[RPBE ΔSCF on r²SCAN+rVV10 geometries] uncovered (110) face of tungsten, surface W atom (bonded to 10 W, and to S of the adsorbate; 0.1 Å above the adsorbate-free surface's top heavy atom; one of 2 alike) beside intact adsorbed EtSH, areal coverage of 0.88 per square nanometer (remark: its lab check passed, but had no case like this; at best metastable, as a reacted form is lower): W 4f7/2 binding energy (referenced to the Fermi level, calibrated to one measured line) = 31.20 eV, EB(W 4f7/2) − EB(substrate W 4f7/2) = -0.19 eV